Computed values

## perovskite GdInO3
r²SCAN results
net spin moment: 0.00 μB/atom

## U2Ru2Sn (space group P4/mbm)
r²SCAN results
net spin moment: 0.66 μB/atom

## CaAg3Rh4O12 (space group Im-3)
r²SCAN results
net spin moment: 0.05 μB/atom

## Pb2CuNpO8 (space group C2/m)
r²SCAN results
net spin moment: 0.00 μB/atom